{"formula": "NiNaKF6", "sg": "F-43m", "xc": "DFT (r2SCAN)", "remark": "doubtful: the cell and its end members may not have kept one structure", "energy of mixing ΔE_mix (reference states: K2NiF6 and Na2NiF6, both in space group Fm-3m) [meV atom⁻¹]": 13.98}